Simulation summary

low-density non-crystalline InGaZnO₄ (mass density 5.53 g/cm³), O atom (bonded to 1 In, 1 Ga and 1 Zn; to 1 In, 1 Ga and 2 Zn without the defect; 2.85 Å from the defect) at an O vacancy holding one H (charge -1; as H on metal; the missing O was bonded to 1 In and 2 Zn; nearest metals Zn at 1.2 Å, In at 1.9 Å, Zn at 2.1 Å, Ga at 3.1 Å and Zn at 3.7 Å)
functional: LAK on r²SCAN geometries
remark: such values missed their lab check; a learned potential made the glass; metals trap two of the electrons, and in HSE06 such forms are almost never as stable as charge +1; includes a lasting rearrangement of the glass
quadrupole coupling C_Q of ¹⁷O: 3.67 MHz

wurtzite GaN alloyed with Zn and Ge at 8.33% and 8.33% of the cation sites, respectively, cell and ions relaxed to zero stress, single Ga₄₀Zn₄Ge₄N₄₈ SQS cell
functional: HSE06
remark: this method missed its lab check
calculated band gap (counting any defect levels): 2.6 eV

hydroxylated α-Al₂O₃(0001) termination with 15.3 μ-OH/nm², C atom (in C6H17HfN2O; bonded to 3 H and N; one of 2 alike) of the adsorbed product of the step O-Hf(NEtMe)3* + H2O → O-Hf(NEtMe)2(OH)* + HNEtMe (earlier: Hf(NEtMe)4 binds at O-H and loses NEtMe as HNEtMe), coverage = 0.73/nm2
functional: r²SCAN ΔSCF on r²SCAN+rVV10 geometries
remark: not checked against measurements; the product may have lower forms
core-level C 1s binding-energy shift (relative to C bonded to 3 H and N in gaseous Hf(NEtMe)4): -1.25 eV
initial-state part of the C 1s shift (relative to C bonded to 3 H and N in gaseous Hf(NEtMe)4): -0.57 eV
final-state (screening) part of the C 1s shift (relative to C bonded to 3 H and N in gaseous Hf(NEtMe)4): -0.68 eV

zinc-blende GaP [F-43m]
functional: r²SCAN + Boltzmann transport (3- and 4-phonon and isotope scattering)
remark: only informally compared with measurements
lattice thermal conductivity at 300 K (free paths limited by boundaries to 20 nm): 8.02 W/(m K)
lattice thermal conductivity at 300 K (free paths limited by boundaries to 100 nm): 22.2 W/(m K)
lattice thermal conductivity at 300 K (free paths limited by boundaries to 1000 nm): 58.7 W/(m K)

a-In–Ga–Zn–O with cation ratio In:Ga:Zn = 2:1:1, O atom (bonded to 2 In, 1 Ga and 1 Zn; 3.95 Å from the defect) at interstitial H (charge -1; as H on metal; nearest metals Zn at 1.5 Å, Ga at 2.1 Å, In at 2.6 Å, In at 3.2 Å and Ga at 3.5 Å)
functional: LAK on r²SCAN geometries
remark: such values missed their lab check; a learned potential made the glass; usually not the lowest form at this charge; the sign means little, as η is near 1
quadrupole coupling C_Q of ¹⁷O: -0.94 MHz

reaction SiH₃SiHSiH₃* → SiH₃SiH* + SiH₃* on Si-terminated MnP-type RhSi(011) (axes b < a < c)
functional: RPBE//rev-vdW-DF2
remark: not checked against measurements; an adsorbate has partly split
reaction energy (each species adsorbed separately): -0.54 eV

Ir [Fm-3m], Ti-C pair (Ti on Ir's site and interstitial C), 108-site supercell, 3.39 Å apart, sharing 3 host neighbours, C beside 6 Ir
functional: r2SCAN
shortest C-Ir distance: 2.03 Å

O vacancy close to the GaN(0001)/Al₂O₃ interface, 2.7 Å deep in a-Al₂O₃ on Ga-face GaN (0001), interface 1, 3 Al neighbours
functional: HSE06
remark: one site in one model; the carrier is trapped on other atoms nearby; this method missed its lab check
isotropic Ga-69 hyperfine coupling of the atom with the most spin (charge state +1): 1182.6 MHz

CH2CHCH adsorbed on Si-terminated tetragonal WSi2(112)
functional: rev-vdW-DF2
net Bader charge on the adsorbate: -1.42 e
work function change on adsorption (one adsorbate per 1.24 nm²): -0.37 eV
highest harmonic wavenumber of the adsorbate: 3027 cm-1

cubic GaAs, arsenic–gallium divacancy, charge -1, spin 1/2, about Cs symmetry, nucleus: As with 4 Ga at 2.45 to 2.46 Å, 6.22 Å from the atom with the most spin
functional: DD-PBE0 on HSE06 geometries
remark: this charge is never the stable one; the isotropic part lacks core polarization
isotropic ⁷⁵As hyperfine coupling a: 35.2 MHz
axial ⁷⁵As hyperfine coupling b (A∥ = a + 2b): 5.12 MHz

cleavage of the Si–O bond of Si(OSiH₃)₂(CH₃)–OSiH₃, a molecular model of a low-κ organosilicate dielectric, by HF together with HCl in water, associative reaction path, 1 M etchant as a preformed complex, 3 added explicit waters
functional: LC-ωPBE-D3(BJ)/SMD//B3LYP-D4
remark: this method missed its lab check; the change with temperature is unreliable
log10 of the Eyring rate per bond in s⁻¹ (80 °C, 1 mol/L of preassociated etchant): -0.8

α-cristobalite SiO₂(101) slab bearing 4.9 single silanols (≡Si-OH) per square nanometer of surface, band of the Si-O stretch of OH bonded to Hf and Si (mixed with the motion of the slab's own bonds; one mode per cell) at the reacting site before the step O-HfCl3* + H2O → O-HfCl2(OH)* + HCl (earlier: HfCl4 binds at O-H and loses Cl as HCl), cell area 1.6 nm²
functional: rev-vdW-DF2
remark: not checked against measurements; less sure, as it couples to atoms that were held
infrared intensity (per cell, field normal to the surface): 37 km/mol

baddeleyite-type HfO₂, C substituting for O next to F substituting for O, charge-state-specific ground-state geometry
functional: HSE06
remark: the pair may not be bound; the supercell may bias an open shell's anisotropy; not checked against measurements
slope of the formation energy with tensile biaxial strain in the (001) plane (charge +4, Fermi level at the valence band top): -39 meV/%
slope of the formation energy with tensile strain under uniaxial stress along [100] (charge +4, Fermi level at the valence band top): 71 meV/%

L12 TaIr3 [Pm-3m], averaged over orientations, single crystal with fully diffuse surfaces
functional: r²SCAN + a Boltzmann size-effect model
remark: not checked against measurements; its bulk resistivity comes from a calculation that missed its lab check
square-wire resistivity at 295 K (5 nm wide): 34.9 μΩ cm
square-wire resistivity at 295 K (10 nm wide): 21.6 μΩ cm
square-wire resistivity at 295 K (20 nm wide): 14.7 μΩ cm
square-wire resistivity at 295 K (50 nm wide): 10.5 μΩ cm

pristine monoclinic ZrO₂(-111), C atom (in CHO2; bonded to H and 2 O) of reacted HCOOH (split into CHO2 (on Zr) and H (on O)), coverage = 0.75/nm2
functional: PBEsol ΔSCF on r²SCAN+rVV10 geometries
remark: not checked against measurements; other products may be lower; less sure, as electrons probably drifted into a level that the hole pulls down
core-level C 1s binding-energy shift (relative to C bonded to H and 2 O in gaseous HCOOH): -1.86 eV

third transition state in the aqueous cleavage of the Si-Sb bond of SiH2(OH)-SbH2 (a cluster model of antimony-doped silicon) by HF, 3 further explicit waters, etchant at 1 mol/L, associative path; at this point: H transfer
functional: ωB97M-V/SMD//B3LYP-D4
intrinsic atomic orbital charge on the central Si: 1.45 e
intrinsic atomic orbital charge on the leaving Sb: -0.31 e

HCN adsorbate on the Al/Sc-terminated Al₃Sc(111) facet
functional: detailed balance with unit sticking on rev-vdW-DF2
remark: this method missed its lab check on binding energies
log10 of the desorption rate constant in s⁻¹ (200 °C): -1.3
log10 of the desorption rate constant in s⁻¹ (300 °C): 1.8
log10 of the desorption rate constant in s⁻¹ (400 °C): 4.1

excess oxygen atom in a-Ta₅₀N₃₂O₁₈, individual cell, highest-lying saddle on the easiest path for long-range transport, Ta at 1.94, 2.01, 2.10 Å, zero-point vibrational energy omitted
functional: PBEsol on rescaled r²SCAN geometries
remark: not checked against measurements; exchange with the host's own atoms wasn't searched, and may be easier; for H in metallic glasses such barriers are mostly above the measured ones; a learned potential made the glass
activation energy of permeation (per atom, from triplet O2 gas): -1.14 eV
activation energy of diffusion: 2.55 eV

vacant Ge site near the interface between a SiO₂ layer and the underlying Si₀.₇₅Ge₀.₂₅(001) held at the in-plane lattice constant of Si, 7.7 angstroms inside the Si₀.₇₅Ge₀.₂₅ from interface 1, at a site with 1 Ge and 3 Si bonds
functional: HSE06
remark: one site in one model; one charge is only metastable; this method missed its lab check
transition level above valence band of Si0.75Ge0.25 (+1/0): -0.01 eV
transition level below conduction band of Si0.75Ge0.25 (+1/0): 0.92 eV
transition level above valence band of amorphous SiO2 (+1/0): 3.71 eV
transition level below conduction band of amorphous SiO2 (+1/0): 3.76 eV

(111) surface of platinum carrying 5.6 Cl per nm² on the terrace, etch step *PtCl2 + *Cl → PtCl3(g) (the Pt is an adatom, and takes Cl from the terrace), 1.07 nm² surface cell
functional: r²SCAN+rVV10
remark: its electronic state is in doubt; the open-shell product is less sure
zero-point correction to the reaction energy (to the separated products): -0.04 eV

NH₂* → NH* + H* on Rh(111) at a NH precoverage of 7.9 nm⁻², surface cell area 1.01 nm²
functional: rev-vdW-DF2
remark: the barrier may be too high, as the path starts above the reactants' lowest state
N-H distance in the transition state (breaking bond): 1.42 Å
magnitude of the transition state's imaginary frequency (rigid slab): 1079 cm-1
net Bader charge on the adsorbate in the transition state: -0.42 e
zero-point correction to the forward barrier: -0.17 eV

Ti2P [P-62m], r2SCAN structure
functional: r²SCAN + Boltzmann transport with a constant mean free path
remark: this method missed its lab check
ordinary weak-field Hall coefficient at 295 K (negative if electron-like) (field along a): -3.71 ×10⁻¹⁰ m³/C
ordinary weak-field Hall coefficient at 295 K (negative if electron-like) (field along c): -3.75 ×10⁻¹⁰ m³/C
ordinary weak-field Hall coefficient at 295 K (negative if electron-like) (averaged over directions): -3.72 ×10⁻¹⁰ m³/C

amorphous oxide of In and Ga in the atomic ratio 1:1, O atom (bonded to 4 In; to 3 In without the defect; 3.02 Å from the defect) at an O vacancy holding one H (charge -1; as H on metal; the missing O was bonded to 3 In and 1 Ga; nearest metals Ga at 1.7 Å, In at 1.8 Å, In at 2.5 Å, Ga at 3.6 Å and Ga at 3.7 Å)
functional: r2SCAN
remark: not checked against measurements; a learned potential made the glass; metals trap two of the electrons, and in HSE06 such forms are almost never as stable as charge +1; without the cell's charged background, about 0.2 eV higher per unit of positive charge; with the core hole its sign may differ
initial-state O 1s binding-energy shift (relative to its element's mean in the defect-free film): -0.20 eV
initial-state O 1s binding-energy shift (relative to the same atom without the defect): 0.31 eV

zinc-blende AlAs [F-43m], W substituting for Al, q = +1, 2S = 2, no scattering by free electrons or holes
functional: HSE06 (partly with r²SCAN force constants) + T-matrix and Boltzmann transport
remark: the same calculation in r2SCAN missed its lab check on dopants that give free carriers; the defect's scattering is probably a little low; leaves out scattering by the defect's spin or reorientation
lattice thermal conductivity at 300 K (1e17 defects/cm³): 99.4 W/(m K)
lattice thermal conductivity at 300 K (1e18 defects/cm³): 93.9 W/(m K)
lattice thermal conductivity at 300 K (1e19 defects/cm³): 69.1 W/(m K)
lattice thermal conductivity at 300 K (1e20 defects/cm³): 30.0 W/(m K)
lattice thermal conductivity at 300 K (1e21 defects/cm³): 9.47 W/(m K)

clean (110) surface of tungsten, reaction HfCl4 → HfCl3* + Cl* at a full inhibitor layer of pyridine (bound by pyridine → C5H4N* + ½ H2; 4.7 per nm²), less one molecule per cell,, cell footprint 1.48 nm², gas pressure set to 10 Pa
functional: transition-state theory on r²SCAN+rVV10
remark: not checked against measurements; a higher saddle may lie on the way; the inhibitors move aside, over an unknown barrier; with estimated vibrations
Arrhenius activation energy of the reaction from the adsorbed state (250 °C): 1.95 eV
log10 of the prefactor of the reaction from the adsorbed state in s⁻¹ (250 °C): 13.1
log10 of the rate constant of the reaction from the adsorbed state in s⁻¹ (250 °C): -5.6
log10 of the reverse rate constant in s⁻¹ (250 °C): 9.8
log10 of the forward rate per site in s⁻¹, ignoring the reverse reaction (250 °C): -5.6

anatase TiO2 [I41/amd], Rh on Ti's site, with the pure elements as reservoirs
functional: r²SCAN with HSE06 band edges
remark: not checked against measurements
formation energy with Fermi level in mid gap: 8.53 eV
most stable charge with Fermi level in mid gap: 0.00 e

gas-phase unimolecular decomposition of the TaO₂I cation to TaOI + O⁺
functional: ωB97M-V//ωB97X-D3(BJ)
remark: not checked against measurements; a ground state's spin is unsure
dissociation energy at 0 K: 10.91 eV

a-In–Ga–Zn–O with cation ratio In:Ga:Zn = 2:3:1, O atom (bonded to 1 In and 2 Ga at 1.88 to 2.13 Å), melt-quench model no. 1, without defects
functional: r²SCAN with semicore states
remark: such values missed their lab check; a learned potential made the glass
quadrupole coupling C_Q of ¹⁷O: 5.72 MHz

amorphous Al2O3 on bixbyite In2O3(001), O atom (bonded to 4 In at 2.15 to 2.22 Å; 4.2 Å from the defect's centre; 2.7 Å into the bixbyite In2O3 from the interface) at an O vacancy with added 2 F (charge 0; 0.8 Å into the amorphous Al2O3 from the interface) in a stack
functional: HSE06 ΔSCF
remark: atoms' shifts narrowly missed their lab check; one small model of the interface; includes a wider rearrangement of the stack
core-level O 1s binding-energy shift (relative to the same atom without the defect): 0.43 eV

Yb-substituted polar orthorhombic Hf₀.₅Zr₀.₅O₂ with Yb on 12.5% of cation sites and 3.12% of the O sites vacant to compensate it, fully relaxed, one Hf₁₄Zr₁₄Yb₄O₆₂ SQS, uniform shift-across (SA) switching path through Pbcm, O passing through the cation planes
functional: r²SCAN+rVV10
mean travel of the anions relative to the cations: 0.771 Å
effective charge of an anion over its travel: -2.01 e

reaction CHC* → CH* + C* on Si-terminated ZrSi2(021) (axes c < a < b)
functional: r²SCAN+rVV10//rev-vdW-DF2
remark: the same calculation in rev-vdW-DF2 missed its lab check
activation barrier from the adsorbed reactant: 1.30 eV

rutile phase of TiO₂, (110) film clamped to the lattice of MoO2, space group Imma, the ideal rutile cell's axes a ≤ b, single domain at 0 K and fixed strain
functional: PBEsol
remark: the same calculation in r2SCAN+rVV10 missed its lab check; undoped rutile TiO2 comes out much too soft
lowest principal static permittivity: 36.8
middle principal static permittivity: 82.9
highest principal static permittivity: 104